At the r²SCAN+rVV10 and r²SCAN level, HgZnSe2 (Cm) (remark: signs depend on the cell's orientation) shows a piezo coefficient d11 of 5.2 pC/N, a piezo coefficient d12 of -2.7 pC/N, a piezo coefficient d13 of -2.7 pC/N, a piezo coefficient d15 of 5.6 pC/N, a piezo coefficient d24 of -9.2 pC/N and a piezo coefficient d26 of -4.8 pC/N. According to r²SCAN+U and HSE06, CaMn2(P2O7)2 (P1) (remark: signs depend on the cell's orientation) has a piezo coefficient d21 of -0.8 pC/N, a piezo coefficient d22 of -1.2 pC/N, a piezo coefficient d23 of -8.3 pC/N, a piezo coefficient d24 of -12.8 pC/N, a piezo coefficient d25 of 14.3 pC/N and a piezo coefficient d26 of 10.2 pC/N.